Within HSE06 on r2SCAN geometries, an O atom (bonded to 1 In and 2 Ga; 3.38 Å from the defect) at interstitial H (charge -1; as a hydroxyl; nearest metals Ga at 2.3 Å, Ga at 2.8 Å, In at 3.3 Å, In at 3.3 Å and In at 3.6 Å) in melt-quenched amorphous InGaZnO4 (quench rate 270 K/ps) (remark: such values missed their lab check; a learned potential made the glass; metals trap two of the electrons, and in HSE06 such forms are almost never as stable as charge +1) is found to have an oxygen-17 quadrupolar coupling C_Q of 6.21 MHz.